Computed values

Formula, Symmetry, Functional, Bulk modulus [GPa]
tetragonal CrPt₄RhP, P4/mmm, DFT-PBEsol, 249
orthorhombic In₄GaScP₆, Pmm2, PET-OMAD-S (machine-learned potential), 67